With GGA-PBEsol, we obtain for InGaN2 (P-4m2) an alloy formation enthalpy from the F-43m parent compounds InN and GaN of 46.99 meV/atom.

With GGA-PBEsol, we obtain for ordered In0.75Ga0.25N (P-43m) an alloy formation enthalpy from the F-43m parent compounds InN and GaN of 30.23 meV/atom.

With PBE0, we obtain for luzonite-type In0.25Ga0.75N (remark: doubtful: it includes the strain energy of another functional's geometry) an alloy formation enthalpy from the F-43m parent compounds InN and GaN of 44.90 meV/atom.